compound	case	functional	remark	adsorption energy for molecular (undissociated) adsorption, negative if favourable [eV]
Ru(0001) (clean surface)	1,2,4-triazole adsorbed, 1.01 nm² cell	r²SCAN+rVV10	-	-1.63
a-SiO₂ with an OH site density of 4.1 sites/nm²	HfCl4 adsorbed on a full inhibitor layer of butylphosphonic acid (bound by BuPO3H2 + OH* → PC4H10O3* + H2O; 3.4 per nm²), 1.45 nm² cell	r²SCAN+rVV10	not checked against measurements; includes a rearrangement of the surface; one patch of a glass that a learned potential made; the slab has a lower form	-2.01
W(110) (clean surface)	trichloro(cyclopentadienyl)hafnium adsorbed on a full inhibitor layer of acetylacetone (enol) (bound by Hacac → C5H7O2* + ½ H2; 2.7 per nm²), less one molecule per cell,, 1.48 nm² cell	optB88-vdW//r²SCAN+rVV10	not checked against measurements	-2.14
amorphous Si₃N₄ with 4.3 NH₂ and 4.3 NH per 100 Å² of surface	bis(cyclopentadienyl)dimethylhafnium adsorbed on a full inhibitor layer of acetylacetone (enol) (bound by Hacac + NH2* → C5H7O2* + NH3; 3.4 per nm²), 1.16 nm² cell	HSE06-D3(BJ)//r²SCAN+rVV10	not checked against measurements; one patch of a glass that a learned potential made; the slab has a lower form	-0.76
a-Al₂O₃ with an OH site density of 7.2 sites/nm²	MoO2Cl2 adsorbed on a full inhibitor layer of CF3C2H4SH (bound by CF3C2H4SH + OH* → C3H4SF3* + H2O; 2.7 per nm²), 1.11 nm² cell	HSE06-D3(BJ)//r²SCAN+rVV10	not checked against measurements; one patch of a glass that a learned potential made; the slab has a lower form	-1.49
bare Mo(110)	Mo(CO)6 adsorbed on a full inhibitor layer of butanoic acid (bound by nPrCOOH → C4H7O* + O* + ½ H2; 3.9 per nm²), 1.54 nm² cell	rev-vdW-DF2//r²SCAN+rVV10	not checked against measurements	-0.38